Computed values

## H-terminated Si(001)-(2×1) under +3.0% biaxial strain, reaction SiCl2(g) + H* → SiHCl2* (insertion in a surface bond) at a surface Si atom, 2.51 nm² cell
transition-state theory on HSE06-D3(BJ)//r2SCAN+rVV10 results
remark: not checked against measurements
log10 of the reaction rate per free site in s⁻¹ from the gas at 1 Torr and 400 °C: 2.5
log10 of the reaction rate per free site in s⁻¹ from the gas at 1 Torr and 600 °C: 2.3
log10 of the reaction rate per free site in s⁻¹ from the gas at 1 Torr and 800 °C: 2.3
log10 of the reaction rate per free site in s⁻¹ from the gas at 1 Torr and 1000 °C: 2.3
common logarithm of the rate constant in s⁻¹ for the adsorbed reactant to cross the barrier at 400 °C: 6.6
common logarithm of the rate constant in s⁻¹ for the adsorbed reactant to cross the barrier at 600 °C: 7.9